Calculated properties

According to LAK on r²SCAN geometries, an O atom (neighbours Zn at 1.97 Å (which has 4 O), In at 2.17 Å (6 O), Zn at 2.22 Å (5 O), In at 2.26 Å (6 O); 2.48 Å from the defect) with the most spin in its sphere at interstitial H (charge 0; as H on metal; nearest metals Zn at 1.7 Å, Zn at 1.8 Å, Ga at 2.9 Å, Zn at 3.4 Å and Zn at 3.5 Å) in amorphous InGaZnO4 (cooled at 3 K/ps) (remark: a learned potential made the glass; this form is never the stable one in HSE06) has a ¹⁷O Fermi contact term of -43.0 MHz, a ¹⁷O hyperfine principal value (smallest in magnitude) of -10.0 MHz, an intermediate-magnitude principal component of the oxygen-17 hyperfine interaction of -10.0 MHz and a largest-magnitude principal component of the oxygen-17 hyperfine interaction of -110 MHz.